Computed values

When K2SiF6 (Fm-3m) is measured, the density is 2.66 g/cm³ (cubic).
Task: estimate the r2SCAN+rVV10 result for cubic K2SiF6 (Fm-3m).
Answer: density 2.93 g/cm³, energy above competing phases 5 meV/atom and cohesive energy 4.79 eV/atom

Task: estimate the DFT (r2SCAN) result for TcCoSi (Pnma).
Answer: density 8.56 g/cm³, energy above competing phases -32 meV/atom, cohesive energy 5.62 eV/atom and states at Fermi level 0.60 per eV per atom